First-principles data

HSE predicts that a Cl_{O}-F_{O} pair in monoclinic zirconium dioxide (charge +1, spin 1/2, on the O site with 3 Zr at a mean 2.09 Å and the O site with 3 Zr at a mean 2.09 Å, about C1 symmetry, nucleus: Zr with 7 O at 2.05 to 2.28 Å, 3.18 Å from the atom with the most spin) (remark: hardly checked against measurements for such a metal; much of the isotropic part may be the PAW potential's error; the isotropic part is numerically unsure by about 3 MHz; the orbital term is left out, and may be large; the isotropic part lacks core polarization) has an isotropic ⁹¹Zr hyperfine coupling a of 19.8 MHz.